Computed values

titanium sulfide (TiS2) (P-3m1), -1.5% biaxial strain in the (0001) plane by PBE+D3(BJ) => strain along the (0001) plane normal 0.622 %
indium gallium phosphide (InGaP2) (P3m1), +2.4% biaxial strain in the (0001) plane by PBEsol => strain along the (0001) plane normal -1.074 %